Simulation summary

| crystal | space group | case | theory | remark | surface energy [J/m2] | measured |
|---|---|---|---|---|---|---|
| Ti$_2$NiZn$_5$ | I4/mmm | (100) slab, 7.7 Å film | MACE-MPA-0 (machine-learned potential) | - | 1.37 | - |
| VFe$_4$Pt$_5$ | P4/mmm | (110) slab, 7.6 Å film | r2SCAN | - | 2.43 | - |
| PdNiTe | Pnma | (010) slab, 9.4 Å film | r2SCAN | - | 0.84 | - |
| Ni$_3$Cu | Imm2 | (100) slab, 3.7 Å film | r2SCAN | - | 2.27 | - |
| Zr$_5$TiZn$_4$ | P4/mmm | (110) slab, 9.2 Å film | r2SCAN+rVV10 | - | 1.94 | - |
| RbNa$_2$TaSe$_4$ | I$\bar{4}$2m | (100) slab, 3.8 Å film | r2SCAN+D3(BJ) | - | 0.33 | - |
| Hf$_3$RhCo$_2$ | Cmmm | (100) slab, 9.0 Å film | MACE-MPA-0 (machine-learned potential) | - | 1.52 | - |
| La5CoAu2 | Pbam | (010) surface, 18.6 Å film | r2SCAN+rVV10 | - | 1.01 | - |
| LiPF$_6$ | Fm$\bar{3}$m | (110) slab, 12.9 Å film | PET-MAD-S 1.6 (machine-learned potential) | - | 0.25 | - |
| Cu$_2$MnSiS$_4$ | I$\bar{4}$2m | (100) slab, 5.3 Å film | HSE06 | doubtful: it includes the strain energy of another functional's geometry | 0.51 | - |
| Hf$_4$GeSi | P4/mcc | (101) slab, 6.1 Å film | PET-OMat-S (machine-learned potential) | - | 1.99 | - |
| TiNbMoAl | P4mm | (110) surface, 9.2 Å film | r2SCAN+D3(BJ)-ATM+SOC | - | 2.53 | - |
| ScFeC$_2$ | P4/nmm | (100) slab, 6.6 Å film | r2SCAN+rVV10 | doubtful: it includes the strain energy of another functional's geometry | 2.22 | - |
| La$_3$Cu$_2$Zn | P4/mmm | (110) slab, 5.1 Å film | r2SCAN+D4+SOC | doubtful: it includes the strain energy of another functional's geometry | 0.93 | - |
| AuCu$_8$ | I4/mmm | (101) slab, 9.9 Å film | HSE06 | doubtful: it includes the strain energy of another functional's geometry | 1.42 | - |
| Pt4Au5 | I4/mmm | (110) surface, 18.1 Å film | SG4 | doubtful: it includes the strain energy of another functional's geometry | 2.01 | - |
| β-WP$_2$ | - | (100) slab, 7.9 Å film | HISS | doubtful: it includes the strain energy of another functional's geometry | 2.93 | - |
| aragonite CaCO$_3$ | Pnma | (001) slab, 11.9 Å film | HSE06 | - | 0.62 | CaCO3 (R-3c): surface energy 0.23 J/m² (experimental) |
| LaIr2Al3 | Cmcm | (110) surface, 12.3 Å film | PBEsol | - | 1.74 | - |
| GaAlP$_2$ | R$\bar{3}$m | (11$\bar{2}$0) slab, 9.6 Å film | r2SCAN+rVV10 | - | 1.15 | - |
| Mg$_3$Hg$_2$Se$_5$ | I$\bar{4}$m2 | (100) slab, 6.4 Å film | HSE06 | - | 0.37 | - |
| Ba$_2$MgAu | P4/mmm | (110) slab, 5.7 Å film | HSE06 | doubtful: it includes the strain energy of another functional's geometry | 0.35 | - |
| Ba2AuSi | R3m | (11-20) surface, 8.9 Å film | PBEsol | - | 0.56 | - |
| Mg$_4$La$_2$IrRh | Amm2 | (010) slab, 4.1 Å film | r2SCAN+SOC | doubtful: it includes the strain energy of another functional's geometry | 0.77 | - |